DFT results

When the neutral V_Li defect in AgLiO4Sr2 in P4/mmm (32-atom cell, from the pure elements) is calculated with hybrid DFT (HSE06) (remark: doubtful: it includes the strain energy of another functional's geometry), the formation energy is 4.70 eV.

We ran hybrid DFT (HSE06) on the neutral V_Zn defect (site 2 of 4) in MgSe2TeZn2 in P3m1 (48-atom cell, from the pure elements) (remark: doubtful: it includes the strain energy of another functional's geometry) and found that its formation energy is 3.82 eV.

When the neutral V_La defect in LaRbS2 in R-3m (28-atom cell, from the pure elements) is calculated with DFT (r2SCAN), the formation energy is 10.96 eV.

When the neutral V_Te defect (site 2 of 5) in ordered Mg0.4Cd0.6Te in Cm (30-atom cell, from the pure elements) is calculated with DFT (r2SCAN), the formation energy is 3.51 eV.

We ran BLYP on the neutral O_i defect in Bi3GaHf2 in P-4m2 (24-atom cell, from the pure elements) (remark: doubtful: it includes the strain energy of another functional's geometry) and found that its formation energy is -2.93 eV.

We ran HSE06+D3(BJ) on the neutral Se_i defect in SSeW in Pmma (24-atom cell, from the pure elements) (remark: doubtful: it includes the strain energy of another functional's geometry) and found that its formation energy is 2.35 eV.

When the neutral P_As defect (site 2 of 5) in ordered In0.125Al0.875P0.125As0.875 in Cm (32-atom cell, from the pure elements) is calculated with SevenNet-l3i5 (machine-learned potential), the formation energy is -0.22 eV.

When the neutral Cu_Zr defect in CuNiZr4 in P4/mcc (24-atom cell, from the pure elements) is calculated with DFT (LDA) (remark: doubtful: it includes the strain energy of another functional's geometry), the formation energy is 1.20 eV.

When the neutral Cu_i defect in Cu4GaP10 in R3m (30-atom cell, from the pure elements) is calculated with SevenNet-l3i5 (machine-learned potential), the formation energy is 0.71 eV.

When a neutral In-on-Ni antisite (next to 8 In and 3 Ni) in Ni5AgIn9 in P31m (30-atom cell, from the pure elements) is calculated with hybrid DFT (HSE06) (remark: doubtful: it includes the strain energy of another functional's geometry), the formation energy is 1.80 eV.

When the neutral V_Si defect in Rh2Si2Yb in I4/mmm (25-atom cell, from the pure elements) is calculated with OFR2 (remark: doubtful: it includes the strain energy of another functional's geometry), the formation energy is 3.47 eV.

When the neutral V_Hf defect (site 2 of 2) in GaHf4N2Zn in P-6m2 (32-atom cell, from the pure elements) is calculated with r2SCAN+SOC (remark: doubtful: it includes the strain energy of another functional's geometry), the formation energy is 3.32 eV.

When the neutral Mg_i defect in Ge3MgO8Zn in Cm (26-atom cell, from the pure elements) is calculated with PET-OMat-S (machine-learned potential) (remark: doubtful: a label or description may not fit the structure that was computed), the formation energy is 0.20 eV.

We ran DFT (r2SCAN) on the neutral V_In defect in InIr2Sc in Fm-3m (32-atom cell, from the pure elements) and found that its formation energy is 3.51 eV.

When the neutral V_Ta defect (4-fold site) in MoS3TaTe in Pm (24-atom cell, from the pure elements) is calculated with SevenNet-l3i5 (machine-learned potential) (remark: doubtful: it includes the strain energy of another functional's geometry), the formation energy is 3.45 eV.

We ran hybrid DFT (HSE06) on the neutral N_i defect in Ta8W in I4/mmm (27-atom cell, W-rich) (remark: doubtful: it includes the strain energy of another functional's geometry) and found that its formation energy is -3.05 eV.

When the neutral Al_Cu defect (next to 8 Al and 3 Cu) in Al9Cu4Ni2 in P-3m1 (45-atom cell, from the pure elements) is calculated with BLYP (remark: doubtful: it includes the strain energy of another functional's geometry), the formation energy is 2.27 eV.

When the neutral Al_Cu defect in AlCuTi in P-6m2 (36-atom cell, from the pure elements) is calculated with hybrid DFT (HSE06) (remark: doubtful: it includes the strain energy of another functional's geometry), the formation energy is -0.60 eV.

We ran r2SCAN+rVV10 on the neutral V_As defect (site 6 of 6) in As6Ga5In2Sb in Imm2 (28-atom cell, from the pure elements) (remark: doubtful: it includes the strain energy of another functional's geometry) and found that its formation energy is 3.10 eV.

When the neutral In_Sb defect in In3SbSe2 in I4/mmm (30-atom cell, from the pure elements) is calculated with hybrid DFT (HSE06) (remark: doubtful: it includes the strain energy of another functional's geometry), the formation energy is 0.44 eV.

We ran rev-vdW-DF2 on the neutral V_Se defect (site 3 of 6) in ordered WSe1.5Te0.5 in P3m1 (36-atom cell, from the pure elements) and found that its formation energy is 3.35 eV.

When the neutral V_Zr defect in BI12Zr6 in R-3 (38-atom cell, from the pure elements) is calculated with BEEF-vdW (remark: doubtful: it includes the strain energy of another functional's geometry), the formation energy is 2.73 eV.

When the neutral V_Te defect (next to 1 Ca and 5 La) in CaLa3Te4 in Cmmm (32-atom cell, from the pure elements) is calculated with DFT-PBEsol, the formation energy is 4.03 eV.

We ran rVV10 on a neutral Te vacancy (site 1 of 4) in BiTe2 in C2/m (36-atom cell, Te-rich) (remark: doubtful) and found that its formation energy is 1.14 eV.